compound  space group  case  functional  mean density of states in a window of roughly ±0.2 eV centred on E_F [states/eV per atom]  average band velocity magnitude at E_F [10⁵ m/s]
NbHg  Pmma  on the lattice of NbRh  DFT-PBEsol  0.737  3.728